amorphous indium gallium zinc oxide with an atomic ratio of In:Ga:Zn = 4:2:3, Zn atom (neighbours O at 1.90, 1.97, 2.00 and 2.06 Å; nearest metal Zn at 3.18 Å; 2.22 Å from the defect) at interstitial H (charge +1; as a hydroxyl; nearest metals Zn at 2.2 Å, Zn at 2.6 Å, In at 2.6 Å, In at 2.7 Å and In at 2.8 Å)
functional: r2SCAN
remark: not checked against measurements; a learned potential made the glass; without the cell's charged background, about 0.2 eV higher per unit of positive charge; with the core hole its sign may differ
initial-state zinc 1s core-electron binding energy minus its mean value in the film without defects: -0.02 eV
initial-state zinc 1s core-electron binding energy minus that of the same atom without the defect: 0.40 eV

Cu2O(100) with 5.6 bridging OH per nm² (a model of copper's native oxide), reaction Mo(NtBu)2(NMe2)2 → Mo(NtBu)2(NMe2)* + NMe2* (with further changes of bonds; Mo(NtBu)2(NMe2)2 = bis(tert-butylimido)bis(dimethylamido)molybdenum), 1.43 nm² cell
functional: rev-vdW-DF2//r2SCAN+rVV10
remark: not checked against measurements; other bonds change too
reaction energy to the adsorbed products relative to the separated reactants (annealed surface): -1.51 eV

the gas-phase dissociative ionization e⁻ + RuI(CO) → RuI⁺ + CO + 2 e⁻
functional: ωB97M-V//ωB97X-D3(BJ)
remark: not checked against measurements; a ground state's spin is unsure
thermochemical threshold E_th(0 K): 9.56 eV

step from cyclo[C(CH(CH₂)₂)CCHC(CH₃)(O)CCH]* and O* (initial state) to cyclo[C(CH(CH)(CH₂))CCHC(CH₃)(O)CCH]* and OH* (final state) on the Ru(101̄5) facet
functional: harmonic transition-state theory on r2SCAN+rVV10//rev-vdW-DF2
remark: the same calculation in rev-vdW-DF2 missed its lab check on barriers
200 °C forward rate constant per site at unit coverages, log10(k/s⁻¹): -4.2
300 °C forward rate constant per site at unit coverages, log10(k/s⁻¹): -1.2
400 °C forward rate constant per site at unit coverages, log10(k/s⁻¹): 0.9
log10 of the backward rate constant in site⁻¹ s⁻¹ at 300 °C and unit coverages: -1.3